Compound; Symmetry; Case; Functional; Remark; Result
Pb3SnSeTe3; R3m; -; PBEsol; doubtful: the gap is so narrow that the bands may be inverted; hole conductivity effective mass (directional harmonic mean) 0.089 m_e
ZnLiRbF6; P312; +1.5% axial strain in the [0001] direction; r2SCAN; without LO-TO splitting; highest optical phonon frequency at Γ 488 cm⁻¹
Mg2Sr2BaO5; C2/m; -; LDA; -; formation energy from the elements -3.0 eV/atom
AlMg2NaS4; I-42m; -; MACE-MPA-0 (machine-learned potential); without LO-TO splitting; highest optical phonon frequency at Γ 420 cm⁻¹